Compound  System  Theory  Remark  Initial-state Zn 1s binding energy relative to the average for zinc in the defect-free film [eV]  Zn 1s binding energy shift in the initial-state approximation, relative to the same atom without the defect [eV]
amorphous InGaZnO₄ cooled from the melt at 3 K/ps  Zn atom (bonded to 4 O; 3.88 Å from the defect) at an O vacancy holding two H (charge 0; as two H on metals; the missing O was bonded to 3 Ga; nearest metals Ga at 1.6 Å, Ga at 2.1 Å, Ga at 2.8 Å, Ga at 2.9 Å and Zn at 3.3 Å)  r2SCAN meta-GGA  not checked against measurements; a learned potential made the glass; includes a lasting rearrangement of the glass; with the core hole its sign may differ  0.08  -0.14